First-principles data

PBE gives Ba3Si4 [Immm] a volume of 28.6 Å³ per atom.